{"formula": "BiNaO₂", "sg": "C2/c", "case": "-1.5% uniaxial strain along [001]", "xc": "PBE", "effective mass of electrons [m₀]": 0.42}